Formula & Functional & Remark & Result \\
\hline
amorphous InGaZnO4 of low density (4.75 g/cm³) & G₀W₀@r2SCAN & a learned potential made the glass; larger cells give narrower gaps & computed E$_{g}$ (incl. band tails) 3.23 eV \\
amorphous SiO2 of low density & HSE06 on r2SCAN+rVV10 cells & the glass is a bond-switching model & computed electronic gap with band tails included 7.53 eV \\